Calculated properties

Crystal	Symmetry	System	Theory	Remark	Defect formation energy [eV]
NaBa4B3N6	Im-3m, cubic	neutral Na-on-Ba antisite defect, 28-atom supercell, referenced to the pure elements	WC	doubtful: it includes the strain energy of another functional's geometry	3.34
Sn3Ge7Si2	C2, monoclinic	neutral Sn vacancy defect (next to 2 Ge and 2 Sn), 36-atom supercell, referenced to the pure elements	hybrid DFT (HSE06)	doubtful: it includes the strain energy of another functional's geometry	1.66
LaCrP2O8	P-3, trigonal	neutral Cr-on-P antisite defect, 36-atom supercell, referenced to the pure elements	r2SCAN+rVV10	doubtful: the run may have ended in a false, metastable or unconverged electronic or spin state	3.02
PdCu	R-3m	neutral Pd vacancy, 32-atom cell, Pd-rich	DFT (PBEsol)	-	1.75
Sr3Ta2TiO9	P-3m1, trigonal	neutral Ta vacancy defect, 30-atom supercell, referenced to the pure elements	TM	doubtful: it includes the strain energy of another functional's geometry	5.18
LaScGa6	P4/mmm, tetragonal	neutral Sc vacancy defect, 32-atom supercell, referenced to the pure elements	hybrid DFT (HSE06)	doubtful: it includes the strain energy of another functional's geometry	2.58
Zr2AuAl3	R-3m	neutral Au vacancy, 48-atom cell, from the pure elements	DFT (PBEsol)	-	2.99
ordered Sr0.75Ca0.25FeO3	Amm2, orthorhombic	neutral Sr vacancy defect (site 3 of 3), 40-atom supercell, referenced to the pure elements	r2SCAN+rVV10	doubtful: it includes the strain energy of another functional's geometry	9.20